DFT results

Crystal  Space group  System  Functional  Result
GaAlO3  Cm  -  GGA-PBE  lattice parameter a 12.22 angstrom; b 3.009 angstrom; c-axis length 5.770 angstrom; ρ 4.664 g/cm3; mean distance to the closest neighbouring atom 1.841 angstrom; conventional-cell β 103.8 deg
LiGaTe2  R3m  gallium-site titanium (Ti_Ga), 1 in 7  MACE-MPA-0 (machine-learned potential)  ΔE_sub -0.34 eV
CaZn2AsSb  P3m1  (11-20) surface, 4.3 Å film  MACE-MPA-0 (machine-learned potential)  specific surface energy 0.48 J m⁻²
GeSi2C2Sn  P3m1  -  MACE-MPA-0 (machine-learned potential)  modulus of rigidity (Hill average) 34.78 GPa; polycrystalline Young's modulus (Hill) 93.87 GPa; c11 153.8 GPa; c12 75.39 GPa; c13 72.98 GPa; c33 188.4 GPa